cubic ScPdAg$_{4}$ [F$\bar{4}$3m] was studied in vdW-DF2, where its density of states within about 0.2 eV of the Fermi level equals 0.799 states/eV per atom.
rhombohedral La$_{2}$RuZn$_{3}$ [R$\bar{3}$m] was studied in DFT (LDA), where its density of states within about 0.2 eV of the Fermi level equals 0.791 states/eV per atom.
rhombohedral SrCa$_{2}$TeO$_{6}$ [R$\bar{3}$] was studied in DFT-PBEsol, where its volume equals 14.2 Å³/atom.
monoclinic Zr$_{2}$TaMo$_{3}$ [P2/m] was studied in DFT (LDA), where its density of states within about 0.2 eV of the Fermi level equals 1.085 states/eV per atom.
Within RPA@r²SCAN, monoclinic Mo$_{2}$WRu$_{3}$Ni$_{6}$ [C2/m] is found to have an energy of mixing from WRuNi2 and MoRuNi2 in the P4/mmm structure of -21.06 meV/atom.
WSe2 [P63mc] was studied in HSE06+D3(BJ) (remark: doubtful: it includes the strain energy of another functional's geometry), where its energy relative to the trigonal prismatic (2H) structure equals 8.00 meV/atom.
Within DFT (r2SCAN), orthorhombic TaNbAsP [Imm2] is found to have a density of states within about 0.2 eV of the Fermi level of 0.130 states/eV per atom and a resistivity times mean free path, ρλ (mean over directions) of 104.0 10⁻¹⁶ Ω m².
Ag2ZnPbS4 [I-4] was studied in PET-OMat-S (machine-learned potential) (remark: without LO-TO splitting), where its top optical phonon equals 276 cm-1.
Al4N3P [Pm] (+3% biaxial strain in the (001) plane) was studied in DFT (LDA), where its calculated band gap equals 0.70 eV.
Within DFT (r2SCAN), orthorhombic Sc$_{3}$InN$_{4}$ [Cmmm] (+1.5% biaxial strain parallel to (001)) is found to have a lattice constant a of 6.500 Å, a lattice constant b of 9.269 Å, a lattice constant c of 3.201 Å, a density of 5.264 g/cm³, a mean distance to the nearest neighbour of 2.267 Å and a shortest distance from N to its first shell of neighbours of 2.249 Å.
Within DFT-PBEsol, triclinic CaAg$_{2}$SiSeS$_{3}$ [P1] is found to have a transverse speed of sound in a polycrystal of 1.664 km/s and an elastic Debye temperature of 202.1 K.
Within DFT (LDA), rhombohedral InAl$_{3}$AsSb$_{3}$ [R3m] is found to have a volume of 28.1 Å³/atom.
LaIrAs [I41md] (+2% biaxial strain in the (100) plane) was studied in DFT (r2SCAN), where its lowest optical phonon at the zone centre (negative if imaginary) equals 57.03 cm⁻¹.
CeAu2Al [Fm-3m, No. 225] (in the unit cell of CeAu2In) was studied in DFT-PBEsol (remark: doubtful), where its mean Fermi velocity equals 2.011 10⁵ m/s.
Within DFT (r2SCAN), tetragonal CaCu$_{2}$Ge$_{2}$ [I4/mmm] is found to have a calculated band gap of 0.00 eV.
rhombohedral BeZn$_{4}$Te$_{5}$ [R3m] was studied in DFT-PBEsol, where its static permittivity equals 10.9.
Within LAK, monoclinic Mg$_{4}$NbBiN$_{6}$ [Cm] (remark: doubtful: it includes the strain energy of another functional's geometry) is found to have an energy of formation of -0.67 eV/atom.
Within r²SCANh, NaRuF6 [R-3, No. 148] (+0.5% biaxial strain parallel to (0001)) is found to have a net moment of 0.38 μB/atom.
cubic Zn$_{2}$FeH$_{6}$ [Fm$\bar{3}$m] was studied in DFT (r2SCAN) (remark: doubtful), where its hole mass (harmonic mean over directions) equals 7.619 m_e.
Within DFT (LDA), Ca2SnF8 [C2/m] (on the lattice of Sr2SnF8) is found to have a calculated band gap of 4.62 eV.
Within DFT (r2SCAN), tetragonal MgYZn$_{2}$Pb [I$\bar{4}$m2] is found to have an energy of formation of -0.30 eV/atom.
tetragonal Al$_{5}$As$_{4}$Sb [I$\bar{4}$m2] was studied in HSE12, where its calculated smallest direct gap equals 2.065 eV.
Pt2RuIrO8 [Immm] was studied in r²SCAN-L (remark: doubtful), where its volume equals 11.0 Å³/atom.
Within N12-SX, BeZn3S4 [P-4m2] is found to have a calculated smallest direct gap of 4.082 eV.